crystal	case	theory	remark	result
InGaZnO<sub>4</sub> (amorphous, low density, 5.53 g/cm³)	O atom (bonded to 1 In and 2 Ga; 3.32 Å from the defect) at interstitial H (charge +1; as a hydroxyl; nearest metals Zn at 2.4 Å, In at 2.6 Å, In at 2.7 Å, Ga at 2.9 Å and In at 3.4 Å)	HSE06 on r2SCAN geometries	such values missed their lab check; a learned potential made the glass; includes a lasting rearrangement of the glass	nuclear quadrupole coupling constant C_Q of ¹⁷O 6.13 MHz
amorphous GaZnO_x (Ga/Zn = 1/1)	O atom (bonded to 2 Ga and 1 Zn; 3.61 Å from the defect) at interstitial H (charge +1; as a hydroxyl; nearest metals Ga at 2.4 Å, Ga at 2.6 Å, Zn at 2.6 Å, Zn at 2.6 Å and Zn at 2.6 Å)	DFT (r2SCAN)	such values missed their lab check; a learned potential made the glass; includes a lasting rearrangement of the glass	nuclear quadrupole coupling constant C_Q of ¹⁷O 5.65 MHz; quadrupolar asymmetry 0.20
amorphous In-Ga-Zn oxide (In:Ga:Zn = 2:2:1)	O atom (bonded to 2 In and 1 Zn at 1.98 to 2.06 Å), defect-free, quenched sample 2	LAK on r2SCAN geometries	such values missed their lab check; a learned potential made the glass	nuclear quadrupole coupling constant C_Q of ¹⁷O 4.89 MHz
amorphous indium gallium zinc oxide with an atomic ratio of In:Ga:Zn = 1:2:1	O atom (bonded to 2 In, 1 Ga and 1 Zn; 2.76 Å from the defect) at interstitial H (charge -1; as H on metal; nearest metals Zn at 1.7 Å, Ga at 1.9 Å, Zn at 2.6 Å, Ga at 2.9 Å and In at 3.0 Å)	HSE06 on r2SCAN geometries	such values missed their lab check; a learned potential made the glass; usually not the lowest form at this charge; includes a lasting rearrangement of the glass	nuclear quadrupole coupling constant C_Q of ¹⁷O -2.31 MHz
amorphous InZnO_x (In/Zn = 1/3)	O atom (bonded to 3 In and 1 Zn; 2.65 Å from the defect) at interstitial H (charge +1; as a hydroxyl; nearest metals Zn at 2.4 Å, Zn at 2.4 Å, Zn at 2.4 Å, In at 2.5 Å and In at 2.7 Å)	HSE06 on r2SCAN geometries	such values missed their lab check; a learned potential made the glass; the sign means little, as η is near 1	nuclear quadrupole coupling constant C_Q of ¹⁷O 3.59 MHz
amorphous indium gallium zinc oxide with an atomic ratio of In:Ga:Zn = 4:1:1	O atom (bonded to 2 In and 1 Ga at 1.88 to 2.13 Å), defect-free, quenched sample 1	DFT (r2SCAN)	such values missed their lab check; a learned potential made the glass	nuclear quadrupole coupling constant C_Q of ¹⁷O 4.54 MHz; quadrupolar asymmetry 0.18
glassy Ga<sub>2</sub>O<sub>3</sub>	O atom (bonded to 3 Ga; 3.06 Å from the defect) (the lower in coupling of 2 such) at an O vacancy (charge 0; the missing O was bonded to 3 Ga; nearest metals Ga at 1.6 Å, Ga at 1.6 Å, Ga at 1.9 Å, Ga at 3.4 Å and Ga at 3.5 Å)	DFT (r2SCAN)	such values missed their lab check; a learned potential made the glass	nuclear quadrupole coupling constant C_Q of ¹⁷O 4.40 MHz; quadrupolar asymmetry 0.51
amorphous indium gallium zinc oxide with an atomic ratio of In:Ga:Zn = 1:1:2	O atom (bonded to 3 In; to 3 In and 1 Zn without the defect; 3.25 Å from the defect) at interstitial H (charge +1; as a hydroxyl; nearest metals Zn at 2.5 Å, Zn at 2.6 Å, In at 2.7 Å, In at 2.8 Å and Ga at 2.9 Å)	HSE06 on r2SCAN geometries	such values missed their lab check; a learned potential made the glass; includes a lasting rearrangement of the glass	nuclear quadrupole coupling constant C_Q of ¹⁷O 4.17 MHz
amorphous indium gallium zinc oxide with an atomic ratio of In:Ga:Zn = 5:1:3	O atom (bonded to 3 In and 1 Zn; 2.58 Å from the defect) at interstitial H (charge -1; as a hydroxyl; nearest metals Zn at 2.4 Å, Zn at 2.5 Å, In at 2.5 Å, In at 2.9 Å and In at 3.3 Å)	HSE06 on r2SCAN geometries	such values missed their lab check; a learned potential made the glass; it may ionize in a larger cell; metals trap two of the electrons, and in HSE06 such forms are almost never as stable as charge +1; includes a lasting rearrangement of the glass	nuclear quadrupole coupling constant C_Q of ¹⁷O -1.44 MHz
amorphous GaZnO_x (Ga/Zn = 1/2)	O atom (bonded to 3 Ga and 1 Zn at 1.88 to 2.10 Å), defect-free, quenched sample 2	DFT (r2SCAN)	such values missed their lab check; a learned potential made the glass	nuclear quadrupole coupling constant C_Q of ¹⁷O 2.15 MHz; quadrupolar asymmetry 0.66
amorphous indium gallium zinc oxide with an atomic ratio of In:Ga:Zn = 3:1:2	O atom (bonded to 3 In and 1 Zn at 2.06 to 2.34 Å), defect-free, quenched sample 3	DFT (r2SCAN)	such values missed their lab check; a learned potential made the glass	nuclear quadrupole coupling constant C_Q of ¹⁷O -1.97 MHz; quadrupolar asymmetry 0.82
amorphous indium gallium zinc oxide with an atomic ratio of In:Ga:Zn = 1:1:4	O atom (bonded to 1 In, 1 Ga and 1 Zn; to 1 In, 2 Ga and 1 Zn without the defect; 3.97 Å from the defect) at interstitial H (charge -1; as a hydroxyl; nearest metals Ga at 2.4 Å, Zn at 2.5 Å, Zn at 2.6 Å, Ga at 2.8 Å and Ga at 3.0 Å)	DFT (r2SCAN)	such values missed their lab check; a learned potential made the glass; it may ionize in a larger cell; metals trap two of the electrons, and in HSE06 such forms are almost never as stable as charge +1	nuclear quadrupole coupling constant C_Q of ¹⁷O 3.78 MHz; quadrupolar asymmetry 0.25
amorphous indium gallium zinc oxide with an atomic ratio of In:Ga:Zn = 5:1:6	O atom (bonded to 4 In; 2.54 Å from the defect) at interstitial H (charge -1; as H on metal; nearest metals In at 1.9 Å, In at 1.9 Å, In at 2.8 Å, Zn at 3.0 Å and Zn at 3.2 Å)	LAK on r2SCAN geometries	such values missed their lab check; a learned potential made the glass; usually not the lowest form at this charge	nuclear quadrupole coupling constant C_Q of ¹⁷O -2.43 MHz
amorphous indium gallium zinc oxide with an atomic ratio of In:Ga:Zn = 2:1:1	O atom (bonded to 1 In and 2 Zn at 1.87 to 2.06 Å), defect-free, quenched sample 5	LAK on r2SCAN geometries	such values missed their lab check; a learned potential made the glass	nuclear quadrupole coupling constant C_Q of ¹⁷O 4.68 MHz
amorphous indium gallium zinc oxide with an atomic ratio of In:Ga:Zn = 2:3:1	O atom (bonded to 3 Ga; 2.93 Å from the defect) at interstitial H (charge -1; as H on metal; nearest metals Ga at 1.8 Å, In at 2.0 Å, Ga at 2.8 Å, Ga at 3.0 Å and Ga at 3.2 Å)	HSE06 on r2SCAN geometries	such values missed their lab check; a learned potential made the glass; usually not the lowest form at this charge	nuclear quadrupole coupling constant C_Q of ¹⁷O 6.34 MHz
amorphous indium gallium zinc oxide with an atomic ratio of In:Ga:Zn = 2:1:3	O atom (bonded to 1 In and 3 Zn; 3.07 Å from the defect) at an O vacancy holding one H (charge -1; as H on metal; the missing O was bonded to 2 In, 1 Ga and 1 Zn; nearest metals In at 2.1 Å, Zn at 2.1 Å, Ga at 2.1 Å, In at 2.2 Å and Zn at 3.3 Å)	LAK on r2SCAN geometries	such values missed their lab check; a learned potential made the glass; metals trap two of the electrons, and in HSE06 such forms are almost never as stable as charge +1; includes a lasting rearrangement of the glass	nuclear quadrupole coupling constant C_Q of ¹⁷O 1.66 MHz
amorphous indium gallium zinc oxide with an atomic ratio of In:Ga:Zn = 3:1:1	O atom (bonded to 2 Ga and 1 Zn at 1.83 to 1.97 Å), defect-free, quenched sample 4	DFT (r2SCAN)	such values missed their lab check; a learned potential made the glass	nuclear quadrupole coupling constant C_Q of ¹⁷O 4.61 MHz; quadrupolar asymmetry 0.25
amorphous InGaO_x (In/Ga = 1/1)	O atom (bonded to 3 In and 1 Ga at 1.89 to 2.30 Å), defect-free, quenched sample 3	HSE06 on r2SCAN geometries	such values missed their lab check; a learned potential made the glass	nuclear quadrupole coupling constant C_Q of ¹⁷O 2.63 MHz
amorphous indium gallium zinc oxide with an atomic ratio of In:Ga:Zn = 4:2:3	O atom (bonded to 3 In at 2.04 to 2.12 Å), defect-free, quenched sample 2	HSE06 on r2SCAN geometries	such values missed their lab check; a learned potential made the glass	nuclear quadrupole coupling constant C_Q of ¹⁷O 6.53 MHz
amorphous In-Zn oxide (In:Zn = 2:1)	O atom (of a hydroxyl; neighbours Zn at 2.00 Å (which has 4 O), In at 2.18 Å (6 O), In at 2.26 Å (6 O); H at 1.011 Å; 1.01 Å from the defect) at interstitial H (charge +1; as a hydroxyl; nearest metals Zn at 2.3 Å, In at 2.6 Å, In at 2.7 Å, In at 2.8 Å and In at 2.8 Å)	LAK on r2SCAN geometries	such values missed their lab check; a learned potential made the glass	nuclear quadrupole coupling constant C_Q of ¹⁷O -3.82 MHz; quadrupolar asymmetry 0.51
amorphous InZnO_x (In/Zn = 1/1)	O atom (bonded to 1 In and 3 Zn at 1.93 to 2.17 Å), defect-free, quenched sample 3	HSE06 on r2SCAN geometries	such values missed their lab check; a learned potential made the glass; the sign means little, as η is near 1	nuclear quadrupole coupling constant C_Q of ¹⁷O -2.92 MHz
amorphous GaZnO_x (Ga/Zn = 1/5)	O atom (bonded to 3 Zn at 1.90 to 1.94 Å) (the higher in coupling of 2 such), defect-free, quenched sample 1	r2SCAN with semicore states	such values missed their lab check; a learned potential made the glass	nuclear quadrupole coupling constant C_Q of ¹⁷O 4.51 MHz
amorphous Ga-Zn oxide (Ga:Zn = 2:1)	O atom (bonded to 2 Ga and 1 Zn; 3.57 Å from the defect) at interstitial H (charge -1; as a hydroxyl; nearest metals Ga at 2.5 Å, Ga at 2.5 Å, Zn at 2.6 Å, Zn at 2.7 Å and Ga at 3.1 Å)	DFT (r2SCAN)	such values missed their lab check; a learned potential made the glass; metals trap two of the electrons, and in HSE06 such forms are almost never as stable as charge +1; includes a lasting rearrangement of the glass	nuclear quadrupole coupling constant C_Q of ¹⁷O 4.72 MHz; quadrupolar asymmetry 0.73
amorphous InZnO_x (In/Zn = 5/1)	O atom (bonded to 4 In; 3.50 Å from the defect) at interstitial H (charge -1; as H on metal; nearest metals In at 1.9 Å, In at 2.0 Å, In at 2.2 Å, In at 3.2 Å and Zn at 3.3 Å)	HSE06 on r2SCAN geometries	such values missed their lab check; a learned potential made the glass; usually not the lowest form at this charge	nuclear quadrupole coupling constant C_Q of ¹⁷O -1.67 MHz